With PBEsol-1/2 on S 3p, Se 4p and Te 5p, we obtain for Mg₄TeSe₂S (R3̄m) (shells: S 3p Se 4p Te 5p) an excess of the least direct gap over the band gap in PBEsol-1/2 on S 3p, Se 4p and Te 5p of 0.65 eV.